{"formula": "CSe₂", "sg": "Cmce", "xc": "CCSD(T) on pairs of molecules (with Hartree-Fock, MP2 and D4 for the rest)", "E_latt from CCSD(T) [kJ/mol]": 55.8}